DFT results

Within DD-PBE0, interstitial hydrogen in amorphous indium gallium zinc oxide (In:Ga:Zn = 1:1:4) (remark: a learned potential made the glass; the activation energy is too high, to judge by measurements) is found to have a sample-to-sample σ of the long-range E_m referenced to the deepest site, q = +1 of 0.10 eV.